DFT results

spinel cobalt orthogermanate (double counting: following, kelvin: 600) was studied in PBEsol+DMFT at 600 K, where its smaller of the magnetic-ion shares of the valence and conduction band edge states in DMFT, taken as 0 when no gap exists or a wide band sets it equals 0.0 % and its DMFT lasting moment m averaged over the Co sites equals 2.9 μ_B.
orthorhombic ordered K₀.₅Li₀.₅FeO₂ in Ama2 was studied in r2SCAN, where its D_calc equals 3.00 g/cm³, its signed distance to the hull of all other phases (positive above) equals 21 meV per atom and its E_coh equals 4.74 eV atom⁻¹.
Within PBE, Ruddlesden–Popper Sr3V2O7 in I4/mmm is found to have a D_calc of 5.25 g/cm³, a signed distance to the hull of all other phases (positive above) of 13 meV per atom, an E_coh of 5.87 eV atom⁻¹ and a total DOS at the Fermi energy of 0.30 per eV per atom.
hexagonal RhNb₃Se₆ in P6₃22 was studied in r2SCAN, where its cell volume per atom equals 19.9 Å3/atom.
Within a study of an altermagnet's splitting in HSE06 (with r2SCAN+rVV10's k-mesh correction), CsMn2AsPo in I4mm is found to have an average altermagnetic spin splitting (HSE06) of 0.276 eV.
orthorhombic Ba₃BiO₃Br₃ in Pnma was studied in r2SCAN+rVV10, where its D_calc equals 5.54 g/cm³, its signed distance to the hull of all other phases (positive above) equals -29 meV per atom and its E_coh equals 4.72 eV atom⁻¹.
Within r2SCAN+rVV10, monoclinic TlSn₂IrS₆ in C2/m is found to have an E_form of -0.58 eV atom⁻¹.
TlY2O3Cl3 in P-3m1 was studied in r2SCAN+rVV10, where its modulus of elasticity in shear equals 19.1 GPa and its elastic modulus (E) equals 49.9 GPa.
Within HSE06, with the vacuum from r2SCAN, the tetragonal Ba₃In₂O₅Cl₂(0 0 1) surface in I4/mmm (against: water) is found to have an E_vac − E_VBM (HSE06) of 6.20 eV and an E_vac − EC (HSE06) of 3.27 eV.
Measurements on S4N2 (phase not stated) find a density of 2.21 g/cm³. Within r2SCAN+D4, tetragonal S₄N₂ (tetrasulfur dinitride) in P4₂nm is found to have a D_calc of 2.19 g/cm³ and a signed distance to the hull of all other phases (positive above) of 443 meV per atom.
YPd2Pt in P4/mmm was studied in r2SCAN, where its energy release (−ΔE) on reactive uptake of N₂ equals 0.76 eV per molecule and its first-step gravimetric N₂ capacity equals 1.6 %.
Within r2SCAN+rVV10, monoclinic Cs₃Zn₄Sb₅O₁₈ in C2/m is found to have a modulus of elasticity in shear of 25 GPa and an elastic modulus (E) of 65 GPa.
Within HSEsol, tetragonal ordered Mg₀.₈Cd₀.₂Te in I4̄ is found to have a cell volume per atom of 33.2 Å3/atom.
Within r2SCAN, Ce2AuN2Br in P4/nmm is found to have a computed bandgap of 0.30 eV.
Within r2SCAN, orthorhombic NaSr₅Si₂Bi in Imm2 is found to have a total magnetic moment per atom of 0.00 μ_B/atom.
Within PBEsol against the same mixture, monoclinic BaCu₂Sn₂ in C2/m (compare: mixture) is found to have an E(compound) − E(competing-phase mixture) in PBEsol of 4 meV per atom.
Within r2SCAN, orthorhombic Cs₂AgP in Cmcm is found to have a D_calc of 4.79 g/cm³ and an E_coh of 2.32 eV atom⁻¹.
Within r2SCAN, orthorhombic LuRuGe in Pnma is found to have a D_calc of 10.84 g/cm³, an E_coh of 5.59 eV atom⁻¹ and a total DOS at the Fermi energy of 0.77 per eV per atom.
orthorhombic LiSrSb in Pnma was studied in PBE, where its computed minimum direct energy gap equals 0.72 eV.
Within r2SCAN+rVV10, orthorhombic Na₂BeS₂ in Ibam is found to have an E_form of -1.29 eV atom⁻¹.
orthorhombic Ca₂CdAs₂ in Cmc2₁ was studied in HSEsol, where its E_form equals -1.06 eV atom⁻¹.
tetragonal Zr₂ZnH₂ in I4/mmm was studied in r2SCAN, where its cell volume per atom equals 12.9 Å3/atom.
YFe2B2 in I4/mmm (no spin) was studied in r2SCAN, where its cell volume per atom equals 12.2 Å3/atom.
Within r2SCAN+U ΔSCF, scaled to measurement, Ba2YTaO6 in Fm-3m is found to have an est. lowest Eu(II) 4f-to-5d transition energy in absorption of 3.33 eV.